Computed values

| Crystal | Case | Method | Remark | ¹¹⁵In quadrupolar coupling constant C_Q [MHz] |
|---|---|---|---|---|
| low-density a-InGaZnO4 (ρ = 4.75 g/cm³) | In atom (bonded to 6 O; to 5 O without the defect; 3.37 Å from the defect) at interstitial H (charge -1; as a hydroxyl; nearest metals Ga at 2.4 Å, Ga at 2.5 Å, Zn at 2.5 Å, Zn at 3.2 Å and In at 3.4 Å) | LAK on r2SCAN geometries | such values missed their lab check, which had only other elements; a learned potential made the glass; metals trap two of the electrons, and in HSE06 such forms are almost never as stable as charge +1; includes a lasting rearrangement of the glass | 270 |